Simulation summary

With DFT-r2SCAN, we obtain for a (110)-oriented surface of NbAu₄Ag (space group P4/mmm, #123) (8.1 Å film) a WF of 4.66 eV.
Calculations on Zr₅Sn₃C (space group P6₃/mcm, #193) with DFT-r2SCAN yield a density of electronic states g(E) within roughly 0.4 eV on either side of the Fermi level of 0.520 states/eV per atom.
With DFT-HSE06, we obtain for a (110)-oriented surface of CsO (space group Cmce, #64) (13.3 Å film) an electron affinity χ of 0.64 eV.
With DFT-r2SCAN, we obtain for Ca4Ag2BiSbS8 (space group C2/m) (remark: doubtful) a m_e* of 0.34 m0.
Calculations on Pb₂CdS₂Se (space group I4/mmm, #139) with GAM yield a ΔE_f of -0.40 eV/atom.
With DFT-r2SCAN, we obtain for the neutral lithium interstitial (Liᵢ) in BaScIrO₆ (space group P312, #149) (27-atom cell) (remark: doubtful) a density of electronic states g(E) within roughly 0.4 eV on either side of the Fermi level of 0.340 states/eV per atom, a spin polarisation in the vicinity of the Fermi level of 96.61 % and a total magnetization of the cell of 7 μ_B.
With HSE06+D3(BJ), we obtain for a two-dimensional crystal of IrSnS₄ (space group C2/m, #12) (1 layer) a theoretical band gap E_g of 0.00 eV.
With DFT-HSE06, we obtain for La₂CoSi (space group R3m, #160) a density of electronic states g(E) within roughly 0.4 eV on either side of the Fermi level of 0.563 states/eV per atom.
Calculations on a (112̄0)-oriented surface of Zr₄SnC₂Se (space group P6̄m2, #187) (8.5 Å film) with DFT-HSE06 yield a theoretical band gap E_g of 0.00 eV.
With DFT-HSE06, we obtain for a (100)-oriented slab of ZrTiAg (about 9 Å thick, with Li for the outermost Ag) (remark: doubtful) a WF of 3.17 eV.
Calculations on an iron-on-cobalt substitution (FeCo) in UCoO₄ (space group Imma, #74) (1 in 4) with LDA+U yield a total magnetization of the cell of 13 μ_B and a largest local spin magnetic moment μ_spin of 3.200 μ_B.
With HSE03, we obtain for Ta₂Mo₂SSe₆I (space group Pm, #6) (close pair) (remark: doubtful: it includes the strain energy of another functional's geometry) an E_int of the pair (< 0 for attraction) of 0.225 eV.
Calculations on a selenium-on-bismuth substitution (SeBi) in CsNa₂Bi (space group P3̄m1, #164) (1 in 8) with PET-OMat-S (machine-learned potential) yield a substitutional energy of -1.71 eV.
Calculations on a neutral Cl vacancy in Y3O4Cl (space group Cmcm) (32-atom cell) with DFT-PBEsol yield a total magnetization of the cell of 1 μ_B and a largest local spin magnetic moment μ_spin of 0.017 μ_B.
With DFT-PBEsol, we obtain for a (100)-oriented surface of BaAgF₅ (space group P1̄, #2) (8.3 Å film) an electron affinity χ of 5.71 eV.
Calculations on a (110)-oriented surface of LiMoOsAl (space group F4̄3m, #216) (6.4 Å film) with MACE-MPA-0 (machine-learned potential) yield a surface formation energy of 1.86 J/m².
With DFT-r2SCAN, we obtain for a gallium-on-indium substitution (GaIn) (site 2 of 3) in La₃In₅ (space group Cmcm, #63) (5% Ga) a cell length a of 10.42 Å, a b lattice parameter of 8.460 Å, a c-axis lattice parameter of 10.66 Å, a ⟨d⟩ from the doped site to its 10 NNs of 3.286 Å and a relative change in volume per atom of -0.868 %.
With DFT-r2SCAN, we obtain for a neutral vacant zirconium site (VZr) (next to 6 N) in Zr₈In₂C₃N₃ (space group P3̄m1, #164) (48-atom cell, from the pure elements) a formation energy E_f of 3.65 eV.
With DFT (LDA), we obtain for a neutral native tin interstitial (Snᵢ) in SnMoTe₄ (space group P6̄m2, #187) (24-atom cell) a density of electronic states g(E) within roughly 0.4 eV on either side of the Fermi level of 0.383 states/eV per atom.
Calculations on In₃AlGa₂N₅As (space group Cm, #8) with mBEEF (remark: doubtful: it includes the strain energy of another functional's geometry) yield a mixing enthalpy with respect to Cm In₃Ga₃N₅As and Cm In₃Al₃N₅As of -4.548 meV/atom.
With DFT-PBEsol, we obtain for a (001)-oriented surface of MgHf₂O₅ (space group Cmcm, #63) (5.2 Å film) a surface formation energy of 1.90 J/m².
Calculations on a carbon-on-phosphorus substitution (CP) in Ca₂Cu₄Si₃P (space group P4mm, #99) (1 in 4) with DFT-PBEsol yield a density of electronic states g(E) within roughly 0.4 eV on either side of the Fermi level of 0.275 states/eV per atom.
Calculations on a neutral Hf vacancy in Hf2CrSi2 (space group P4/mbm) (30-atom cell) with DFT-PBEsol yield a density of electronic states g(E) within roughly 0.4 eV on either side of the Fermi level of 0.634 states/eV per atom, a spin polarisation in the vicinity of the Fermi level of -3.88 %, a total magnetization of the cell of 1.881 μ_B and a largest local spin magnetic moment μ_spin of 0.485 μ_B.
With DFT-r2SCAN, we obtain for Nb₂MoWPt₂Al₁₀ (space group Fmm2, #42) a density of electronic states g(E) within roughly 0.4 eV on either side of the Fermi level of 0.415 states/eV per atom and a mixing enthalpy with respect to Pmm2 NbMoPtAl₅ and Pmm2 NbWPtAl₅ of -0.661 meV/atom.
Calculations on an arsenic-on-sulfur substitution (AsS) (site 5 of 6) in Cd₂Hg₃ZnS₆ (space group P3m1, #156) (1 in 24) with DFT (LDA) (remark: doubtful: it includes the strain energy of another functional's geometry) yield a substitutional energy of 2.04 eV.
With DFT-PBEsol, we obtain for FeAuSb₄ (space group P2/m, #10) a compression modulus of 97 GPa.
With WC, we obtain for a (110)-oriented surface of La₄CuZn (space group P4/mmm, #123) (5.2 Å film) a WF of 2.14 eV.
With SevenNet-0 (machine-learned potential), we obtain for a neutral vacant antimony site (VSb) in ordered GaP₀.₇₅Sb₀.₂₅ (space group I4̄2m, #121) (32-atom cell, from the pure elements) a formation energy E_f of 1.98 eV.
With DFT-HSE06, we obtain for LaZrNbN₃ (space group P2₁/m, #11) a density of electronic states g(E) within roughly 0.4 eV on either side of the Fermi level of 0.255 states/eV per atom.
With DFT-PBEsol, we obtain for a (112̄0)-oriented surface of ordered CdS₀.₅Se₀.₅ (space group P3m1, #156) (8.4 Å film) a surface formation energy of 0.33 J/m².
Calculations on a neutral vacant tantalum site (VTa) in TaWMo₂N₄ (space group P3̄m1, #164) (32-atom cell) with DFT (LDA) yield a density of electronic states g(E) within roughly 0.4 eV on either side of the Fermi level of 0.380 states/eV per atom.
With r2SCAN+SOC, we obtain for MoPt₅Cu₄ (space group P4/mmm, #123) a density of electronic states g(E) within roughly 0.4 eV on either side of the Fermi level of 0.767 states/eV per atom.